* spinel magnesium orthogermanate, F incorporated on the O sublattice: r²SCAN with HSE06 band edges no. of unpaired electrons for defect charge +1 0.00, no. of unpaired electrons for defect charge 0 1, no. of unpaired electrons for defect charge -1 0.00
* zinc-blende indium(III) phosphide, complex formed by a vacant In site and S incorporated on the P sublattice: r²SCAN (remark: S_P–v_In(+1) can rearrange into a lower defect; S_P–v_In can rearrange into a lower defect) transition level ε(1+/0) measured from the VBM -0.11 eV